First-principles data

We ran TASK on r²SCAN geometries on Sb_Ti-doped cubic SrTiO3 (Pm-3m) at 3.7% Ti-site occupancy (6.2×10^20 cm^-3) (neutral dopants on a regular lattice, r2SCAN cell of the dopant-free crystal, SOC off) (remark: the same calculation in HSE06 missed its lab check; forms that distort the whole host were lower) and found that its calculated change in the gap between the host-like VBM and CBM on doping is 0.117 eV. We ran r²SCAN on N-doped ZnTe (F-43m, 6.25% of Te sites substituted, 1.1×10²¹ cm⁻³) (neutral dopant repeated periodically, cell clamped at the dopant-free r2SCAN+rVV10 lattice, SO coupling ignored) (remark: the same calculation in HSE06 missed its lab check) and found that its calculated change in the gap between the host-like VBM and CBM on doping is -0.562 eV. When Zr-doped rutile GeO2 (P42/mnm) with 4.17% of the Ge sites substituted (1.5×10²¹ cm⁻³) (neutral dopants on a regular lattice, r2SCAN cell of the dopant-free crystal, SOC off) is calculated with r²SCAN (remark: the same calculation in HSE06 missed its lab check), the calculated change in the gap between the host-like VBM and CBM on doping is 0.239 eV. When cubic diamond (Fd-3m) with 0.781% substitution of C by Sn (dopant density 1.4×10²¹ cm⁻³) (neutral dopants on a regular lattice, r2SCAN cell of the dopant-free crystal, SOC off) is calculated with LAK on r²SCAN geometries (remark: the same calculation in HSE06 missed its lab check), the calculated change in the gap between the host-like VBM and CBM on doping is -0.484 eV. When InAs (F-43m) with N on 6.25% of the As sites (1.1×10²¹ cm⁻³) (periodic array of neutral dopants, at the undoped r2SCAN+rVV10 lattice, no spin-orbit coupling) is calculated with LAK on r²SCAN geometries (remark: the same calculation in HSE06 missed its lab check), the calculated change in the gap between the host-like VBM and CBM on doping is -0.507 eV. When HfS2 (P-3m1) with Nb replacing 2.08% of the Hf atoms, i.e. 3.1×10²⁰ Nb atoms per cm³ (bulk layered crystal, periodic array of neutral dopants, at the undoped r2SCAN+rVV10 lattice, site symmetry 2/m, no spin-orbit coupling) is calculated with LAK on r²SCAN+rVV10 geometries (remark: not checked against measurements; another form is close in energy, and other methods may prefer it; other states lie between the host-like edges), the calculated change in the gap between the host-like VBM and CBM on doping is -0.014 eV. When SiGe (space group F-43m) doped with 7.3×10²⁰ cm⁻³ O occupying 3.12% of the Si sublattice (ordered alloy, periodic neutral dopants on 3m-symmetry sites, pristine r2SCAN cell, no SOC) is calculated with r²SCAN (remark: not checked against measurements; another form is close in energy, and other methods may prefer it; other states lie between the host-like edges), the calculated change in the gap between the host-like VBM and CBM on doping is 0.224 eV. When Zn2SnO4 (P4122) with 12.5% of the Sn sites occupied by W (1.5×10²¹ cm⁻³) (neutral dopants on a regular lattice, r2SCAN cell of the dopant-free crystal, SOC off) is calculated with r²SCAN (remark: the same calculation in HSE06 missed its lab check; dopant states pin the Fermi level, so the carrier count is an estimate), the calculated change in the gap between the host-like VBM and CBM on doping is 0.139 eV. When 2H-MoTe2 (space group P63/mmc) doped with 1.6×10²¹ cm⁻³ nitrogen occupying 6.25% of the tellurium sites (bulk layered structure, periodically repeated neutral impurities, r2SCAN+rVV10 lattice of the pure host, spin-orbit coupling not included) is calculated with LAK on r²SCAN+rVV10 geometries (remark: not checked against measurements), the calculated change in the gap between the host-like VBM and CBM on doping is 0.486 eV. We ran LAK on r²SCAN geometries on oxygen-doped germanium (Fd-3m) with a substitutional dopant concentration of 3.4×10²⁰ cm⁻³ (0.781 at.%) (periodic array of neutral dopants, at the undoped r2SCAN lattice, site symmetry mm2, no spin-orbit coupling, conduction band edge taken at L) (remark: not checked against measurements; another form is close in energy, and other methods may prefer it; other states lie between the host-like edges; its carriers are neither clearly free nor bound) and found that its calculated change in the gap between the host-like VBM and CBM on doping is 0.085 eV. When Ga-doped wurtzite CdSe (P6₃mc) with 6.25% of the Cd sites replaced by Ga (1.1×10²¹ cm⁻³) (neutral dopant repeated periodically, cell clamped at the dopant-free r2SCAN+rVV10 lattice, SO coupling ignored) is calculated with HSE06 on r²SCAN geometries (remark: this method missed its lab check), the calculated change in the gap between the host-like VBM and CBM on doping is -0.375 eV. We ran r²SCAN on Zn2SnO4 (P4122) containing 7.7×10²⁰ cm⁻³ substitutional Ce on Zn sites (3.12% site fraction) (periodic supercell, dopant charge state q = 0, site next to 4 O, undoped r2SCAN cell parameters, SOC not included) (remark: the same calculation in HSE06 missed its lab check; the relaxation didn't fully converge) and found that its calculated change in the gap between the host-like VBM and CBM on doping is 0.072 eV.